crystal  symmetry  case  functional  closest N-Al contact [angstrom]
PtAl2  Fm-3m  interstitial N, another low site, N next to 4 Al, host Pt displaced off the lattice sites, 0.94 Å from the nearest ideal Pt site  DFT (r2SCAN)  1.92